Simulation summary

1T-NbS2 [P-3m1] by PET-OMAD-S (machine-learned potential) (remark: doubtful: it includes the strain energy of another functional's geometry) → relative total energy (R3m phase taken as zero) 20.74 meV atom⁻¹
Bi2Se3 (dibismuth triselenide) [R-3m] by PET-OMAD-S (machine-learned potential) → formation energy 0.0 eV/atom [experimental value: formation enthalpy = -33.9 kcal/mol (298 K, vapour pressure)]
Am2O2BrCl [P4mm], +3% biaxial strain in the (100) plane by mBEEF → magnetic moment per atom 2.0 μB/atom
ZrS3 [Cmcm], +1.5% uniaxial strain along [001], other dimensions held by HSE06+D3 → me* 0.73 mₑ